Within r²SCAN+rVV10, Hg2UO4 [P2/m, no. 10] is found to have a hole effective mass in the heaviest direction of 1.32 m_0, a density of states effective mass of holes mdh of 1.04 m_0, an energy separation between the highest and second-highest valence bands at the VBM k-point of 0.71 eV, a minimum energy spacing between the highest and second-highest valence bands near the band edge of 0.55 eV, an in-plane hole effective mass anisotropy (max/min) of 1.2 and a mh* (lightest in-plane direction) of 0.95 m_0. In the lab, PbSe (Fm-3m) shows a hole mass of 0.34 m_e (weighted average). Within r²SCAN+rVV10, rock-salt lead selenide [Fm-3m, no. 225] is found to have a hole effective mass in the heaviest direction of 0.15 m_0, an energy separation between the highest and second-highest valence bands at the VBM k-point of 1.58 eV, a minimum CB to CB+1 separation ΔE_min around the CBM of 1.28 eV, a minimum energy spacing between the highest and second-highest valence bands near the band edge of 1.49 eV, a magnitude of the exchange splitting of the conduction band edge of 0.00 eV and an energy separation between the VBM and the opposite-spin valence band edge of 0.00 eV. Within r²SCAN+rVV10, HgW2S4 [P-6m2, no. 187] is found to have a hole effective mass in the heaviest direction of 0.95 m_0, an energy separation between the highest and second-highest valence bands at the VBM k-point of 0.28 eV, a minimum CB to CB+1 separation ΔE_min around the CBM of 0.13 eV and a minimum vertical separation between the two highest valence bands near the VBM of 0.16 eV. Within r²SCAN+rVV10, CuTe2Br [P2_1/c, no. 14] is found to have a hole effective mass in the heaviest direction of 2.43 m_0, an energy separation between the highest and second-highest valence bands at the VBM k-point of 0.15 eV, a minimum CB to CB+1 separation ΔE_min around the CBM of 0.23 eV, a minimum energy spacing between the highest and second-highest valence bands near the band edge of 0.00 eV and a mean valence-band hole mass parallel to the layers of 1.40 m_0. Within r2SCAN, Ba3AgAuO5 [C2/c, no. 15] is found to have a hole effective mass in the heaviest direction of 35.54 m_0, an energy separation between the highest and second-highest valence bands at the VBM k-point of 0.06 eV, a minimum CB to CB+1 separation ΔE_min around the CBM of 0.46 eV, a minimum energy spacing between the highest and second-highest valence bands near the band edge of 0.00 eV, a magnitude of the exchange splitting of the conduction band edge of 0.00 eV and an energy separation between the VBM and the opposite-spin valence band edge of 0.00 eV. Within r2SCAN, ZrO2 [P42/nmc] is found to have a hole effective mass in the heaviest direction of 3.86 m_0, an energy separation between the highest and second-highest valence bands at the VBM k-point of 0.18 eV, a minimum CB to CB+1 separation ΔE_min around the CBM of 0.45 eV and a minimum energy spacing between the highest and second-highest valence bands near the band edge of 0.00 eV. PbGe2O5 [C2/c] was studied in r2SCAN, where its hole effective mass in the heaviest direction equals 5.40 m_0, its energy separation between the highest and second-highest valence bands at the VBM k-point equals 1.07 eV, its minimum CB to CB+1 separation ΔE_min around the CBM equals 1.28 eV and its minimum energy spacing between the highest and second-highest valence bands near the band edge equals 0.89 eV. Within r²SCAN+rVV10, chalcopyrite zinc silicon arsenide is found to have a hole effective mass in the heaviest direction of 0.39 m_0, an energy separation between the highest and second-highest valence bands at the VBM k-point of 0.13 eV, a minimum CB to CB+1 separation ΔE_min around the CBM of 0.16 eV, a minimum energy spacing between the highest and second-highest valence bands near the band edge of 0.06 eV, a max(⟨me*⟩, ⟨mh*⟩) of 0.35 m_0 and a contrast between electron and hole directions of 2.6. Within r²SCAN+rVV10, Li2TeI6 [R-3] is found to have a hole effective mass in the heaviest direction of 2.21 m_0, a density of states effective mass of holes mdh of 5.99 m_0, an energy separation between the highest and second-highest valence bands at the VBM k-point of 0.16 eV, a minimum energy spacing between the highest and second-highest valence bands near the band edge of 0.04 eV and a mean valence-band hole mass parallel to the layers of 1.66 m_0. K2AgPBr6 [R-3, no. 148] was studied in r²SCAN+rVV10, where its hole effective mass in the heaviest direction equals 0.41 m_0, its energy separation between the highest and second-highest valence bands at the VBM k-point equals 1.05 eV, its minimum CB to CB+1 separation ΔE_min around the CBM equals 1.79 eV, its minimum energy spacing between the highest and second-highest valence bands near the band edge equals 0.95 eV, its m*_max (electrons and holes, all directions) equals 0.41 m_0 and its greater of the density-of-states masses mde and mdh equals 1.10 m_0. kyawthuite (bismuth antimonate) [C2/c, no. 15] was studied in r2SCAN, where its hole effective mass in the heaviest direction equals 9.94 m_0, its energy separation between the highest and second-highest valence bands at the VBM k-point equals 0.26 eV, its minimum CB to CB+1 separation ΔE_min around the CBM equals 0.74 eV and its minimum energy spacing between the highest and second-highest valence bands near the band edge equals 0.10 eV. Sn(SCN)2 (tin(II) thiocyanate) [P-1, no. 2] was studied in r²SCAN+rVV10, where its hole effective mass in the heaviest direction equals 4.71 m_0, its energy separation between the highest and second-highest valence bands at the VBM k-point equals 0.27 eV, its minimum CB to CB+1 separation ΔE_min around the CBM equals 0.52 eV and its minimum vertical separation between the two highest valence bands near the VBM equals 0.01 eV. Within r²SCAN+rVV10, Mg3Ga4Se6S3 [P-3m1] (remark: or more) is found to have a hole effective mass in the heaviest direction of 50 m_0. Within r²SCAN+rVV10, InOBr [Pmmn] is found to have a hole effective mass in the heaviest direction of 5.105 m_0, an energy separation between the highest and second-highest valence bands at the VBM k-point of 0.13 eV and an average in-plane electron effective mass of 0.28 m_0. CdZrO3 (cadmium zirconate) [R3c, no. 161] was studied in r²SCAN+rVV10, where its hole effective mass in the heaviest direction equals 4.53 m_0, its energy separation between the highest and second-highest valence bands at the VBM k-point equals 0.00 eV, its minimum CB to CB+1 separation ΔE_min around the CBM equals 1.50 eV and its minimum energy spacing between the highest and second-highest valence bands near the band edge equals 0.00 eV. RbMnBi [P4/nmm, no. 129] was studied in r²SCAN+rVV10, where its hole effective mass in the heaviest direction equals 21 m_0, its energy separation between the highest and second-highest valence bands at the VBM k-point equals 0.00 eV, its minimum CB to CB+1 separation ΔE_min around the CBM equals 0.52 eV and its minimum energy spacing between the highest and second-highest valence bands near the band edge equals 0.00 eV. SrSnS2 [Fd-3m, no. 227] was studied in r2SCAN, where its hole effective mass in the heaviest direction equals 0.71 m_0, its energy separation between the highest and second-highest valence bands at the VBM k-point equals 0.32 eV, its minimum CB to CB+1 separation ΔE_min around the CBM equals 0.49 eV, its minimum energy spacing between the highest and second-highest valence bands near the band edge equals 0.23 eV and its m*_max (electrons and holes, all directions) equals 0.71 m_0. Within r2SCAN, Sr3ZnTa2O9 (strontium zinc tantalate) [P-3m1, no. 164] is found to have a hole effective mass in the heaviest direction of 1.02 m_0, an energy separation between the highest and second-highest valence bands at the VBM k-point of 0.05 eV, a minimum CB to CB+1 separation ΔE_min around the CBM of 0.14 eV and a minimum energy spacing between the highest and second-highest valence bands near the band edge of 0.00 eV. gamma-TeO2 [P212121] was studied in r2SCAN, where its hole effective mass in the heaviest direction equals 6.96 m_0, its energy separation between the highest and second-highest valence bands at the VBM k-point equals 0.52 eV, its minimum CB to CB+1 separation ΔE_min around the CBM equals 0.24 eV, its minimum energy spacing between the highest and second-highest valence bands near the band edge equals 0.21 eV, its magnitude of the exchange splitting of the conduction band edge equals 0.00 eV and its energy separation between the VBM and the opposite-spin valence band edge equals 0.00 eV. Within r²SCAN+rVV10, Rb2TlInBr6 [Fm-3m] is found to have a hole effective mass in the heaviest direction of 0.58 m_0, an energy separation between the highest and second-highest valence bands at the VBM k-point of 1.08 eV, a minimum CB to CB+1 separation ΔE_min around the CBM of 2.81 eV, a minimum energy spacing between the highest and second-highest valence bands near the band edge of 0.98 eV, a magnitude of the exchange splitting of the conduction band edge of 0.00 eV and an energy separation between the VBM and the opposite-spin valence band edge of 0.00 eV. SbBr3 (antimony tribromide) [P6_3, no. 173] was studied in r²SCAN+D3, where its hole effective mass in the heaviest direction equals 3.999 m_0, its energy separation between the highest and second-highest valence bands at the VBM k-point equals 0.13 eV, its ratio of the larger to the smaller of the average electron and hole effective masses equals 4.29 and its max(⟨me*⟩, ⟨mh*⟩) equals 3.68 m_0. Within r²SCAN+rVV10, InTeCl (indium telluride chloride) [Pnnm, no. 58] is found to have a hole effective mass in the heaviest direction of 1.42 m_0, an energy separation between the highest and second-highest valence bands at the VBM k-point of 0.02 eV, a minimum CB to CB+1 separation ΔE_min around the CBM of 0.36 eV, a minimum energy spacing between the highest and second-highest valence bands near the band edge of 0.00 eV, a magnitude of the exchange splitting of the conduction band edge of 0.00 eV and an energy separation between the VBM and the opposite-spin valence band edge of 0.00 eV. Within r2SCAN, ullmannite-type IrSbSe is found to have a hole effective mass in the heaviest direction of 0.45 m_0, an energy separation between the highest and second-highest valence bands at the VBM k-point of 0.46 eV, a minimum CB to CB+1 separation ΔE_min around the CBM of 0.00 eV, a minimum energy spacing between the highest and second-highest valence bands near the band edge of 0.13 eV and a m*_max (electrons and holes, all directions) of 1.14 m_0. CaBe2N2 [I4/mcm] was studied in r2SCAN, where its hole effective mass in the heaviest direction equals 7.95 m_0, its energy separation between the highest and second-highest valence bands at the VBM k-point equals 0.49 eV, its minimum vertical separation between the two lowest conduction bands near the CBM equals 1.91 eV, its minimum energy spacing between the highest and second-highest valence bands near the band edge equals 0.24 eV, its magnitude of the exchange splitting of the conduction band edge equals 0.00 eV and its energy separation between the VBM and the opposite-spin valence band edge equals 0.00 eV.